{"formula": "silicon", "case": "vacancy paired with a substitutional Se atom, charge +1, spin 1/2, about Cs symmetry, nucleus: Si with 4 Si at 2.35 to 2.36 Å, 5.92 Å from the atom with the most spin, mean of 2 alike", "xc": "HSE06", "remark": "the isotropic part lacks core polarization", "isotropic hyperfine interaction with the ²⁹Si nucleus [MHz]": -11.0, "²⁹Si anisotropic hyperfine parameter b (with A∥ = a + 2b) [MHz]": -2.00}